Calculated properties

N7NbTi3Zr3 in Cm, H_N (site 1 of 7), 1 in every 21 substituted
functional: HSE
D(E) averaged from about 0.4 eV below to about 0.4 eV above EF: 0.300 states/eV per atom

AsPdZr in P31m, Hf_Zr, 1 in every 9 substituted
functional: rev-vdW-DF2
D(E) averaged from about 0.4 eV below to about 0.4 eV above EF: 0.591 states/eV per atom

In3Sn in P4/mmm, Pb substituting for Sn, 1 in 8
functional: HSE
D(E) averaged from about 0.4 eV below to about 0.4 eV above EF: 0.453 states/eV per atom

Cu7Si in Fm-3m, As_Si, 1 in every 4 substituted
functional: HSE
D(E) averaged from about 0.4 eV below to about 0.4 eV above EF: 0.195 states/eV per atom

CoLaSb2 in P4/nmm, neutral V_Sb (8-fold site), 32-atom supercell
functional: GGA-PBEsol
D(E) averaged from about 0.4 eV below to about 0.4 eV above EF: 0.668 states/eV per atom
degree of spin polarisation around EF: -3.94 %
total spin magnetic moment of the cell: 6.159 Bohr magnetons
maximum local spin moment: 0.821 Bohr magnetons

Bi3Ga3Sc10 in P-62m, neutral O_i, 32-atom supercell
functional: HSE
D(E) averaged from about 0.4 eV below to about 0.4 eV above EF: 0.472 states/eV per atom

Ba2Bi in I4/mmm, As_Bi, 1 in every 10 substituted
functional: GGA-PBEsol
D(E) averaged from about 0.4 eV below to about 0.4 eV above EF: 0.712 states/eV per atom

Al5Ca4GaPt8Si2 in Cmm2, distant pair
functional: r²SCAN
D(E) averaged from about 0.4 eV below to about 0.4 eV above EF: 0.441 states/eV per atom
pair interaction energy E_int (negative values indicate attraction): 0.002 eV

Cu2NiP3V18 in P3
functional: r²SCAN
D(E) averaged from about 0.4 eV below to about 0.4 eV above EF: 1.052 states/eV per atom
mixing enthalpy with respect to P3 V6NiP and P3 V6CuP: 0.645 meV/atom

Rh2Al5 in P63/mmc, Pd substituting for Al (next to 8 Al and 4 Rh), 1 in 20
functional: rev-vdW-DF2
D(E) averaged from about 0.4 eV below to about 0.4 eV above EF: 0.317 states/eV per atom

Al5CoCu2Ni2 in P4mm, In_Al (next to 6 Al, 4 Co and 4 Cu), 1 in every 20 substituted
functional: GGA-PBEsol
D(E) averaged from about 0.4 eV below to about 0.4 eV above EF: 0.364 states/eV per atom
degree of spin polarisation around EF: 1.37 %
maximum local spin moment: 0.451 Bohr magnetons

CuMgS4Sn in Imma
functional: r2SCAN-L
D(E) averaged from about 0.4 eV below to about 0.4 eV above EF: 0.699 states/eV per atom

Hf4SSe9Ta in P1
functional: LDA
D(E) averaged from about 0.4 eV below to about 0.4 eV above EF: 0.276 states/eV per atom

Ag2MgZn in Fm-3m, Li_Mg, 1 in every 8 substituted
functional: LDA
D(E) averaged from about 0.4 eV below to about 0.4 eV above EF: 0.273 states/eV per atom

CsCl-type RuTi
functional: LDA
D(E) averaged from about 0.4 eV below to about 0.4 eV above EF: 0.306 states/eV per atom

Nb4Mn3Fe in Pmmm
functional: GGA-PBEsol
D(E) averaged from about 0.4 eV below to about 0.4 eV above EF: 0.718 states/eV per atom
degree of spin polarisation around EF: 22.58 %
maximum local spin moment: 0.846 Bohr magnetons